Simulation summary

Crystal, Symmetry, Theory, Remark, Highest phonon wavenumber at q = 0 (without LO–TO splitting) [cm⁻¹]
tetragonal Cr3Mn4, I4/mmm, SevenNet-l3i5 (machine-learned potential), without LO-TO splitting, 427
orthorhombic Sn3Si6C, Imm2, PET-MAD-S 1.6 (machine-learned potential), without LO-TO splitting, 500
rhombohedral PdAuIn, R-3m, SevenNet-0 (machine-learned potential), without LO-TO splitting, 174
monoclinic NbPd, C2/m, PET-MAD-S 1.6 (machine-learned potential), without LO-TO splitting, 224